First-principles data

ErKS2 (space group R-3m, No. 166), mobile holes (h⁺) | r²SCAN+SOC | Seebeck coefficient at 300 K (doping 1e+18 per cm³): 495 μV/K | Seebeck coefficient at 300 K (doping 1e+19 per cm³): 303 μV/K | Seebeck coefficient at 300 K (doping 1e+20 per cm³): 151 μV/K | Seebeck coefficient at 300 K (doping 1e+21 per cm³): 47 μV/K
NH4BeF3 (space group P2_1/c, No. 14) | r²SCAN+rVV10 | energy above hull: 0.0 meV/atom | cohesive energy: 4.14 eV/atom | density: 1.76 g/cm³
RbKTl2O2 (space group Cm), at 300 K | r²SCAN | median speed (heat carriers along the best direction): 1.1 km/s | median lifetime (heat carriers along the best direction): 7.7 ps
SnZnO2 (space group C2/m, No. 12), mobile holes (h⁺) | r²SCAN+SOC | Seebeck coefficient at 600 K (doping 1e+18 per cm³): 778 μV/K | Seebeck coefficient at 600 K (doping 1e+19 per cm³): 580 μV/K | Seebeck coefficient at 600 K (doping 1e+20 per cm³): 382 μV/K | Seebeck coefficient at 600 K (doping 1e+21 per cm³): 187 μV/K